First-principles data

* ScIr3Ge7 in No. 167: r2SCAN Im ε_inter at ħω = 0.5 eV 8.4, Im ε_inter at ħω = 0.75 eV 19, Im ε_inter at ħω = 1 eV 18, Im ε_inter at ħω = 1.25 eV 20, Im ε_inter at ħω = 1.5 eV 25, Im ε_inter at ħω = 2 eV 25
* ZnIn7 in No. 225: r2SCAN Im ε_inter at ħω = 3 eV 3.6, Im ε_inter at ħω = 5 eV 0.78
* PdTi4S8 in No. 12: r2SCAN Im ε_inter at ħω = 3 eV 7.6, Im ε_inter at ħω = 5 eV 8.4
* MgZn6Ga12 in R-3: r2SCAN Im ε_inter at ħω = 3 eV 11, Im ε_inter at ħω = 5 eV 2.5
* Ni2AgIn2 in No. 127: r2SCAN Im ε_inter at ħω = 0.5 eV 45, Im ε_inter at ħω = 0.75 eV 22, Im ε_inter at ħω = 1 eV 12, Im ε_inter at ħω = 1.25 eV 12, Im ε_inter at ħω = 1.5 eV 15, Im ε_inter at ħω = 2 eV 21
* YRuZn in No. 74: r2SCAN Im ε_inter at ħω = 0.5 eV 61, Im ε_inter at ħω = 0.75 eV 40, Im ε_inter at ħω = 1 eV 34, Im ε_inter at ħω = 1.25 eV 30, Im ε_inter at ħω = 1.5 eV 28, Im ε_inter at ħω = 2 eV 22
* Pd3ZnB in Cmmm: r2SCAN Im ε_inter at ħω = 0.5 eV 40, Im ε_inter at ħω = 0.75 eV 29, Im ε_inter at ħω = 1 eV 25, Im ε_inter at ħω = 1.25 eV 24, Im ε_inter at ħω = 1.5 eV 18, Im ε_inter at ħω = 2 eV 19
* BaMg2ZnIn in I4mm: r2SCAN Im ε_inter at ħω = 0.5 eV 54, Im ε_inter at ħω = 0.75 eV 31, Im ε_inter at ħω = 1 eV 30, Im ε_inter at ħω = 1.25 eV 23, Im ε_inter at ħω = 1.5 eV 19, Im ε_inter at ħω = 2 eV 17
* CaMg4Ge2 in P42/mnm: r2SCAN Im ε_inter at ħω = 3 eV 16, Im ε_inter at ħω = 5 eV 5.0
* La6Sb3Se2S in C2/m: r²SCAN+rVV10 Im ε_inter at ħω = 3 eV 7.8, Im ε_inter at ħω = 5 eV 7.3
* Ti4MnRh5 in No. 123: r2SCAN Im ε_inter at ħω = 0.5 eV 62, Im ε_inter at ħω = 0.75 eV 34, Im ε_inter at ħω = 1 eV 26, Im ε_inter at ħω = 1.25 eV 23, Im ε_inter at ħω = 1.5 eV 20, Im ε_inter at ħω = 2 eV 17
* ZrAuSn2 in P4/mmm: r2SCAN Im ε_inter at ħω = 0.5 eV 86, Im ε_inter at ħω = 0.75 eV 63, Im ε_inter at ħω = 1 eV 36, Im ε_inter at ħω = 1.25 eV 28, Im ε_inter at ħω = 1.5 eV 24, Im ε_inter at ħω = 2 eV 23
* Ca3Cu4Zn4 in No. 217: r2SCAN Im ε_inter at ħω = 0.5 eV 148, Im ε_inter at ħω = 0.75 eV 89, Im ε_inter at ħω = 1 eV 49, Im ε_inter at ħω = 1.25 eV 27, Im ε_inter at ħω = 1.5 eV 15, Im ε_inter at ħω = 2 eV 7.7
* Fe2NiIr in No. 65: r2SCAN Im ε_inter at ħω = 3 eV 22, Im ε_inter at ħω = 5 eV 6.2
* HfTi2IrAu2Al3 in No. 38: r2SCAN Im ε_inter at ħω = 0.5 eV 39, Im ε_inter at ħω = 0.75 eV 33, Im ε_inter at ħω = 1 eV 39, Im ε_inter at ħω = 1.25 eV 32, Im ε_inter at ħω = 1.5 eV 29, Im ε_inter at ħω = 2 eV 22
* Y8Si3AsTe3 in No. 166: r²SCAN+rVV10 Im ε_inter at ħω = 3 eV 8.8, Im ε_inter at ħω = 5 eV 8.7